{"formula": "chalcopyrite-type zinc silicon phosphide", "lab value": "smallest direct gap = 2.96 eV (chalcopyrite, 298 K, at Gamma)", "xc": "LAK", "calculated Eg^dir [eV]": 2.01}
{"formula": "AlB₄Y", "sg": "Cmmm, no. 65", "xc": "r2SCAN meta-GGA", "bulk modulus [GPa]": 182}
{"formula": "NaO₂Ti₂", "sg": "R3̄m, no. 166", "xc": "r2SCAN meta-GGA", "magnetization M [μ_B/atom]": 0.0}
{"formula": "BaGeO2Te", "sg": "Ima2", "xc": "r2SCAN+rVV10", "magnetization M [μ_B/atom]": 0.0}